{"compound": "Sr2Ba2SiGe", "space_group": "Imma", "method": "MACE-MPA-0 (machine-learned potential)", "ΔE_f [eV/atom]": -0.3}
{"compound": "Pd-Cu-Sn compound Pd9CuSn2", "space_group": "P4/mmm", "method": "r2SCAN", "ΔE_f [eV/atom]": -0.3}
{"compound": "Pt-Ni-Ag-Al compound Pt2NiAgAl8", "space_group": "P2/m", "method": "r2SCAN", "remark": "doubtful: it includes the strain energy of another functional's geometry", "ΔE_f [eV/atom]": -0.4}
{"compound": "Ba3SrPb2O6", "space_group": "P-3m1", "method": "PBEsol", "ΔE_f [eV/atom]": -2.1}
{"compound": "Cs2PdIClBr2", "space_group": "Pm", "method": "HSE06", "ΔE_f [eV/atom]": -1.4}
{"compound": "C6H8Ga2O4", "space_group": "P-1", "method": "rVV10", "ΔE_f [eV/atom]": -0.6}
{"compound": "HgZn2Cd2STe4", "space_group": "P1", "system": "P1 atomic arrangement with 50% mixed pairs", "method": "PET-OMat-S (machine-learned potential)", "ΔE_f [eV/atom]": -0.4}
{"compound": "MgSn3Se3Te", "space_group": "Pmm2", "method": "PBEsol", "ΔE_f [eV/atom]": -0.5}